DFT results

(11-20) Mg3RuPd2Sn3 surface [No. 189], terminated by a half layer of Sn over 2 Sn and, on the other side, terminated by a half layer of Sn over 2 Mg; r2SCAN; γ_avg: 1.13 J/m^2; directionally averaged mean tensile surface stress f: 1.6 N/m
Ba2VN3 [No. 64], C(N) center, Wyck. 8e, frac. coords [0.25, 0.28, 0.25]; r2SCAN with HSE06 band edges (remark: further charges may be stable); acceptor level (0/−1) above Ev: 0.91 eV; acceptor level (0/−1) below Ec: 1.49 eV